Q: What does DFT-PBE give for Sb replacing Si (site 3 of 3) in ordered Sn0.125Si0.375Ge0.5 (space group C2, monoclinic) (1 in 12) (remark: doubtful: it includes the strain energy of another functional's geometry)?
A: The energy of substitution is 0.79 eV.